When C15H11NO2 in P-1, No. 2 is calculated with r2SCAN+rVV10, the N-site Vzz is -6.79 ×10²¹ V/m², the electric field gradient asymmetry η at the nitrogen nucleus is 0.17, the N NQCC (absolute value) is 3.35 MHz and the highest pure quadrupole resonance frequency of nitrogen is 2.66 MHz.
We ran r2SCAN on Ti8C5 in R-3m, No. 166 and found that its average QTAIM charge of Ti is 1.31 e and its average QTAIM charge of C is -2.10 e.
We ran r2SCAN on V5KSe8 in Cm, No. 8 and found that its K-site Vzz is -1.42 ×10²¹ V/m², its electric field gradient asymmetry η at the potassium nucleus is 0.96, its K NQCC (absolute value) is 2.06 MHz and its highest pure quadrupole resonance frequency of potassium is 1.18 MHz.
When MnTeSe4 in C2/m, No. 12 is calculated with r2SCAN+rVV10, the per-atom electron population of the occupied Mn(3d) states is 5.3, the Mn 3d-band center vs. EF (occupied states) is -3.53 eV, the per-atom electron population of the occupied Te(5s) states is 1.9, the Te 5s-band center vs. EF (occupied states) is -11.84 eV, the per-atom electron population of the occupied Te(5p) states is 3.2 and the per-atom electron population of the occupied Se(4p) states is 4.5.
We ran r2SCAN on Ti4Am4O9S4 in Cm, No. 8 and found that its Am-6d N(EF) per eV per Am atom is 0.089, its Am-5f N(EF) per eV per Am atom is 2.63, its Ti-3d N(EF) per eV per Ti atom is 0.26, its O-2p N(EF) per eV per O atom is 0.060 and its S-3p N(EF) per eV per S atom is 0.10.
When InO(OH) (indium oxyhydroxide) in P2_13, No. 198 is calculated with r2SCAN, the shortest O–H bond length is 1.03 Å and the shortest In–O bond length is 2.15 Å.
We ran r2SCAN shifted to the HSE06 gap on RhPtLiO4 in Imma, No. 74 and found that its photon energy at which the direct absorption coefficient reaches 1 μm⁻¹ is 3.03 eV, its calculated energy difference ΔE (absorption onset minus band gap) is 0.22 eV, its photon energy at which the direct absorption coefficient reaches 10 μm⁻¹ is 3.35 eV, its α at 589 nm (direct transitions only) is 0.00 per μm and its η_max of an ideal 0.5 μm thick solar cell (direct transitions only) is 4.0 %.
When C14 CaAl2 in P63/mmc is calculated with r2SCAN, the Ca-3d N(EF) per eV per Ca atom is 0.41 and the Al-3p N(EF) per eV per Al atom is 0.34.
When AlAc4Te3 in Pm-3m, No. 221 is calculated with r2SCAN+rVV10, the imaginary dielectric function ε2 (interband only) at 3 eV is 4.7 and the imaginary dielectric function ε2 (interband only) at 5 eV is 7.0.
When Ga2CuPd in P4/mmm, No. 123 is calculated with r2SCAN, the bare intraband plasma frequency ħω_p is 7.18 eV, the lowest plasmon excitation energy is 14.17 eV, the localized surface plasmon resonance quality factor −ε1/ε2 at 633 nm is 0.76, the solar absorptance at zero transmittance is 28 %, the T_lum (film thickness 10 nm) is 23 % and the spectral width of the indefinite-permittivity range is 0.00 eV.
When BaSrNp2O6 in Cmmm is calculated with r2SCAN, the net magnetic moment μ is 0.00 μB/atom.
We ran r2SCAN+rVV10 on SnY6As2Te3 in C2/m, No. 12 and found that its D(EF) is 0.34 per eV per atom.